DFT results

At the r2SCAN+rVV10 on rescaled PBEsol geometries level, the solute Mn on the (111) surface of Cu (Fm-3m) (unreconstructed, with the B step (close-packed, with a triangular microfacet), on the vicinal (332) surface with terraces 11.7 Å wide, one Mn per 7.6 Å of step, with Mn attached to the step as an adatom) shows a Mn site moment, m(Mn) of 4.3 Bohr magnetons.